Relaxed structures from a DFT study of these cases:
- bulk polar (Pca21) Hf0.5Zr0.5O2; ordered alloy, stress-free
- bulk fcc Ir; stress-free
- a shorted capacitor of polar (Pca21) Hf0.5Zr0.5O2 (111) between Ir(111) electrodes; 6 cation planes thick, ordered alloy, fcc Ir strained to fit the film, abrupt single-domain model

They can include metastable forms, forms that only their symmetry keeps from distorting, and reference structures, such as a clean host or a free molecule. Many lattices were held, and may come from another functional. Learned potentials proposed many of the starting structures, and made any amorphous part.

A periodic stack of film and electrode (12 Hf, 35 Ir, 47 O and 12 Zr atoms), relaxed in r2SCAN+rVV10 with its third lattice vector free:
106
Lattice="-3.4862 6.227 0 -7.2698 0 0 -3.0149 -1.6043 29.4231" pbc="T T T"
Hf -8.998 3.329 0.165
O -3.484 2.005 0.596
O -7.009 3.131 0.849
O -8.725 5.359 0.985
O -0.438 0.376 1.626
O -4.777 3.642 2.108
O -9.074 3.142 2.291
O -3.174 0.111 2.586
Zr -7.033 2.194 2.622
Hf -3.543 2.128 2.761
Zr -8.465 5.216 2.982
Hf -4.89 5.488 3.039
O -5.408 1.154 3.139
O -6.923 3.903 3.812
O -10.319 4.859 3.866
O -8.275 1.225 3.971
O -3.643 2.31 4.869
O -8.14 5.799 5.046
O -5.183 5.354 5.183
O -8.693 3.271 5.837
Zr -3.358 4.251 5.799
Hf -6.932 4.468 5.89
Zr -8.712 1.22 5.961
Hf -4.982 1.222 6.127
O -6.868 0.217 6.341
O -5.251 3.259 6.627
O -3.186 0.615 6.874
O -7.54 4.565 7.802
O -10.285 4.266 7.948
O -8.125 1.685 7.975
O -5.285 1.19 8.202
O -5.162 5.373 8.637
Hf -7.039 0.054 8.739
Zr -4.912 3.306 8.932
Zr -3.525 0.048 8.959
Hf -8.663 3.338 9.061
O -3.171 2.108 9.411
O -6.699 3.057 9.839
O -8.77 5.418 9.805
O -7.628 0.511 10.592
O -4.257 3.883 10.809
O -3.036 0.054 11.007
O -8.825 3.299 11.174
O -5.181 1.263 11.601
Hf -3.249 2.126 11.666
Zr -7.017 2.159 11.819
Zr -8.371 5.346 11.938
Hf -4.854 5.429 12.057
O -6.58 4.177 12.428
O -8.789 1.29 12.728
O -10.181 5.338 12.806
O -3.948 2.818 13.378
O -4.119 -0.19 13.777
O -6.606 2.151 13.932
O -1.525 -0.769 14.203
O -8.623 3.544 14.346
Hf -6.754 4.266 14.681
Hf -4.883 1.356 14.81
Zr -10.483 4.234 14.812
Zr -8.32 1.255 14.867
O -6.452 0.084 15.353
O -10.236 1.749 15.447
O -5.06 3.346 15.522
Ir -5.868 0.528 17.408
Ir -7.292 4.996 17.425
Ir -8.452 -0.315 17.55
Ir -3.17 1.465 17.497
Ir -7.864 2.369 17.484
Ir -5.235 3.265 17.548
Ir -9.881 4.137 17.568
Ir -4.279 0.281 19.636
Ir -6.9 -0.611 19.737
Ir -8.927 1.178 19.708
Ir -6.308 2.036 19.662
Ir -10.974 2.939 19.695
Ir -8.335 3.852 19.731
Ir -5.753 4.714 19.7
Ir -5.342 -0.881 21.921
Ir -10.004 -0.008 21.912
Ir -7.374 0.896 21.921
Ir -4.758 1.775 21.9
Ir -9.405 2.658 21.928
Ir -6.798 3.553 21.916
Ir -11.442 4.442 21.911
Ir -3.806 -1.172 24.129
Ir -8.444 -0.282 24.088
Ir -10.493 1.48 24.15
Ir -7.848 2.376 24.134
Ir -5.247 3.258 24.123
Ir -9.918 4.155 24.132
Ir -5.821 0.606 24.161
Ir -6.915 -0.58 26.341
Ir -8.891 1.203 26.31
Ir -10.961 2.968 26.271
Ir -8.351 3.862 26.3
Ir -12.999 4.781 26.263
Ir -4.28 0.279 26.351
Ir -6.342 2.109 26.362
O -10.979 2.895 28.259
O -4.288 0.09 28.466
O -6.383 2.633 28.7
Zr -6.913 -1.512 28.986
Hf -3.193 -1.53 29.012
O -8.761 -0.364 29.07
Zr -8.206 1.617 29.242
O -8.594 3.763 29.292
